First-principles data

TaWNb₂C₄ (space group Pmm2, orthorhombic) by rev-vdW-DF2 => average DOS within approximately ±0.2 eV of the Fermi level 0.663 states/eV per atom
PbGe5 (space group P3m1) by LDA => bulk modulus B 61 GPa
W3N2 (space group R-3c) by r²SCAN => average DOS within approximately ±0.2 eV of the Fermi level 0.453 states/eV per atom
MgCdCo₂O₄ (space group R3m, rhombohedral) by r²SCAN+rVV10 (remark: not the ground state; doubtful: it includes the strain energy of another functional's geometry) => ΔE_f -1.52 eV atom⁻¹